Computed values

With DFT-PBEsol, we obtain for Pb2HfTiO6 [P4mm, tetragonal] a mean electron mass of 0.82 electron masses. Calculations on Na2SO4-V (under biaxial strain of +4.5% in the (001) plane) with WC yield a mean electron mass of 0.52 electron masses. With DFT-PBE, we obtain for Cd3ZnS4 [P3m1] (-1.2% biaxial strain in the (0001) plane) a mean electron mass of 0.13 electron masses. With DFT-PBE, we obtain for Sr2HfZrO6 [I4/m] (-1% biaxial strain in the (001) plane) a mean electron mass of 0.69 electron masses. Calculations on ordered WSe1.75S0.25 [Cm, monoclinic] with DFT-PBEsol (remark: doubtful) yield a mean electron mass of 0.44 electron masses. With DFT (LDA), we obtain for In2GaAlO6 [R3, rhombohedral] a mean electron mass of 0.21 electron masses. Calculations on Tl2PbSnF6 [P4/mmm, tetragonal] with mBJ (remark: doubtful) yield a mean electron mass of 0.57 electron masses. With PBE+D3, we obtain for Ga2Al2B3As7 [I-4m2, tetragonal] a mean electron mass of 0.29 electron masses. With DFT-PBE, we obtain for ScPb2TaO6 [Amm2, orthorhombic] (remark: doubtful) a mean electron mass of 0.35 electron masses. With GLLB-SC, we obtain for Ta2O5 [Cmmm, orthorhombic] (remark: doubtful) a mean electron mass of 0.54 electron masses. Calculations on GeSc4Te7 [P-3m1, trigonal] with DFT (LDA) yield a mean electron mass of 0.67 electron masses. Calculations on SrPbO2 [Pma2] with DFT-PBEsol yield a mean electron mass of 0.23 electron masses. Calculations on beta-SnS [Cmcm] (+1.2% uniaxial strain along [001]) with mBJ yield a mean electron mass of 0.23 electron masses. Experiment gives unstrained SnS (orthorhombic, Pnma) an electron mass of 0.45 m_e (density-of-states). With PBE+D3, we obtain for wurtzite-derived ZnSiN2 (uniaxial strain ∥ [001]: -3%, transverse dimensions constant) a mean electron mass of 0.36 electron masses. With WC, we obtain for W2MoO9 [Cmmm] (remark: doubtful: the gap is so narrow that the bands may be inverted) a mean electron mass of 0.22 electron masses. With LAK, we obtain for HfZrO4 [Pmmm] (remark: doubtful) a mean electron mass of 0.81 electron masses.